Within HSEsol, TaNbZn6 (P4/mmm) is found to have a computed band gap of 0.00 eV.
Cu on the Pb site ($\mathrm{Cu_{Pb}}$) (next to 6 Te) in trigonal Pb$_{2}$SnSTe$_{2}$ (#156) (on 1 of 8 sublattice sites) was studied in r2SCAN meta-GGA, where its computed widest gap near the Fermi level equals 0.743 eV and its computed gap between filled and empty levels equals 0.000 eV.